Simulation summary

vdW-DF-cx gives a neutral vacancy on the La sublattice (3-fold site) in La₅Si₂Te (Fmmm) (32-atom cell, from the pure elements) (remark: doubtful: it includes the strain energy of another functional's geometry) an E_f of 1.8 eV.

MACE-MPA-0 (machine-learned potential) predicts that a neutral O interstitial in Nb4B2SnGe (P-6m2) (32-atom cell, from the pure elements) has an E_f of -1.1 eV.